DFT results

crystal & symmetry & case & theory & remark & result \\
\hline
ordered Mg$_{0.25}$Cd$_{0.75}$S & I$\bar{4}$2m & - & DFT-PBEsol & - & lowest optical phonon at the zone centre (negative if imaginary) 58.74 cm⁻¹; mean electronic relative permittivity 5.614; long-wavelength refractive index (mean over directions) 2.369; birefringence (extraordinary less ordinary index) -0.002 \\
AlWSe$_4$ & Cmmm & - & SCAN & - & calculated band gap 0.0 eV \\
Au$_2$Pt$_4$Cd$_3$Mg$_3$ & I4/mmm & - & PET-OMat-S (machine-learned potential) & - & transverse speed of sound in a polycrystal 1.769 km/s; elastic Debye temperature 228.3 K \\
SnMg$_2$SiN$_4$ & I$\bar{4}$2m & uniaxial strain ∥ [100]: -4.5%, transverse dimensions constant & r²SCAN+D3(BJ) & - & energy relative to the unstrained cell 17.63 meV/atom; uniaxial stress, positive in tension -10.58 GPa \\
SnAuPdZr & F$\bar{4}$3m & - & DFT-HSE06 & - & elastic constant C44 57.81 GPa; Poisson's ratio (Hill average) 0.435 \\
LuHAt$_2$ & P6$_3$/mmc & - & rVV10 & without LO-TO splitting & highest zone-center phonon frequency 843 cm-1 \\
Al$_2$ZrSi & I4/mmm & - & TM & - & resistivity times mean free path, ρλ (in the basal plane) 14.06 10⁻¹⁶ Ω m²; resistivity times mean free path, ρλ (along c) 10.46 10⁻¹⁶ Ω m² \\
VMoSb4 & Cm & - & OFR2 & - & density of states within about 0.2 eV of the Fermi level 0.508 states/eV per atom \\
AuNi$_4$Hf & F$\bar{4}$3m & - & DFT-PBEsol & - & formation energy -0.5 eV/atom \\
B$_3$AsPSb & Cm & - & DFT-r2SCAN & doubtful & static dielectric constant 10 \\
Hf$_2$S & P$\bar{3}$m1 & - & PET-OMat-S (machine-learned potential) & - & highest zone-centre vibration of the computed cell 355.8 cm⁻¹ \\
ordered BeS$_{0.5}$Te$_{0.5}$ & I$\bar{4}$2d & +2.4% biaxial strain parallel to (001) & DFT-r2SCAN & - & volume 19 Å³/atom \\